Simulation summary

DFT (PBEsol) gives MgCd5Zn4Sn2 (I4/mmm) (remark: doubtful: the cell and its end members may not have kept one structure) an energy of mixing from Mg3Zn2Sn and Cd3Zn2Sn in the P4/mmm structure of -6.206 meV/atom.